compound & symmetry & system & functional & remark & result \\
\hline
CsLi$_{6}$Ti$_{12}$B$_{32}$ & #191 & - & r²SCAN & - & bulk modulus 91 GPa \\
Na2Pt8P & Amm2 & - & r²SCAN & - & volume 17.7 Å³ per atom \\
HgSb$_{2}$O$_{6}$ & #162 & - & r2SCAN+rVV10 & - & volume 13.1 Å³ per atom \\
NaVO$_{3}$ (sodium metavanadate) & #160 & - & r2SCAN+U & - & magnetic moment 0.00 μB per atom \\
Ni$_{2}$CuSi(114) surface & #139 & spin polarization neglected & GGA-PBEsol & - & work function 4.88 eV \\
V$_{4}$Mo$_{3}$Tc(104) surface & #139 & - & r²SCAN & - & surface energy 3.23 J/m² \\
LiZr2TaC2S2 & R-3m & - & r²SCAN & - & magnetic moment 0.00 μB per atom \\
SrZn$_{5}$ & #191 & - & r²SCAN & - & calculated band gap 0.00 eV \\
Y3Ni8Ge8 & I4/mmm & (118) surface, no spin & r²SCAN & - & surface energy 1.24 J/m² \\
Ir$_{16}$Si$_{9}$ & #225 & - & GGA-PBEsol & - & bulk modulus 276 GPa \\
SrCu2TiS4 & Ama2 & - & r2SCAN+rVV10 & - & volume 20.8 Å³ per atom \\
Cu3In(BO3)2 & R-3 & (01-18) surface & r²SCAN & - & surface energy 0.68 J/m² \\
Fe$_{3}$Rh & #129 & - & r²SCAN & - & formation energy -0.06 eV per atom \\
Mg3Pt5B & P-62m & - & r²SCAN & - & volume 14.6 Å³ per atom \\
Mg$_{5}$Pt$_{6}$In(001) surface & #123 & - & RPBE & - & adsorption energy of H by RPBE 0.00 eV \\
Ga(OH)$_{2}$Cl & #12 & - & HSE & - & calculated band gap 5.45 eV \\
CrAs (chromium arsenide) & #194 & (10$\bar{1}$1) face & r²SCAN & - & surface energy 1.40 J/m² \\
monazite-type bismuth arsenate & - & - & GGA-PBEsol & - & calculated least direct gap 3.46 eV \\
wolframite-type scandium tantalate & - & - & r²SCAN & - & electronic permittivity 4.66; lowest optical vibration at Γ 116 cm⁻¹; highest vibration at Γ, with the longitudinal shift 835 cm⁻¹ \\
V$_{14}$Si$_{5}$O$_{24}$ & #164 & - & r²SCAN & the magnetic order is undecided & magnetic moment 0.00 μB per atom \\
LiMgHf$_{2}$B$_{6}$ & #11 & - & r²SCAN & - & volume 11.0 Å³ per atom \\
B$_{3}$P & #205 & - & r²SCAN & - & density 2.22 g/cm³; energy above competing phases 218 meV/atom; cohesive energy 5.64 eV/atom \\
CdZn$_{2}$Be$_{2}$S$_{5}$ & #4 & P incorporated on the S sublattice & r2SCAN+rVV10, against HSE06's band edges & - & defect's acceptor level, above the valence-band top 1.19 eV; defect's deepest level, from the nearer band edge 1.19 eV; peak energy of the acceptor's emission 2.47 eV; defect's classical barrier to capture 4.79 eV \\
Tl$_{2}$LaCl$_{5}$ & #62 & - & r2SCAN+rVV10 & - & formation energy -2.06 eV per atom \\
Ba$_{3}$Y$_{2}$Si$_{3}$O$_{12}$ & #230 & - & r²SCAN & - & density 4.99 g/cm³; energy above competing phases 75 meV/atom; cohesive energy 6.46 eV/atom \\
Cu$_{2}$HgSnSe$_{3}$S & #8 & - & r2SCAN+rVV10 & 36% if the elements aren't told apart & share of the equilibrium shape on its main form of face 21 % \\
KTlSn$_{2}$O$_{3}$ & #146 & - & r²SCAN & - & formation energy -1.33 eV per atom \\
La$_{4}$Sn$_{3}$ & #220 & - & r²SCAN & - & volume 34.1 Å³ per atom \\
Ni$_{5}$O$_{8}$ & #166 & - & r2SCAN+U & - & largest atomic moment 1.67 μB; magnetisation 0.00 T; lead of parallel spins over the best other order -106 meV per magnetic atom \\
Ti$_{6}$GaC(3$\bar{2}$$\bar{1}$2) surface & #148 & - & r²SCAN & - & adsorption energy of F by r2SCAN -2.79 eV \\
YCu$_{6}$Au$_{6}$(001) surface & #71 & - & RPBE & - & adsorption energy of whole CO2 in RPBE -0.36 eV \\
Li$_{15}$Hf$_{8}$N$_{16}$ & #156 & - & r²SCAN & - & shear modulus 113 GPa; Young's modulus 269 GPa \\